r2SCAN meta-GGA predicts that CaMg3Zn4 (space group Pmma) has a resistivity times mean free path along worst axis of 13.6 ×10⁻¹⁶ Ω m².